{"compound": "monoclinic HfO2", "space_group": "P21/c", "system": "La on Hf's site next to a vacancy of O, on the O site with 3 Hf neighbours at a mean 2.08 Å, net spin 1 μB at charge +2 and 0 μB at charge +1", "method": "HSE", "remark": "such energies were too low in their lab check", "photon energy of vertical emission on electron capture at charge +2, if radiative [eV]": 4.08}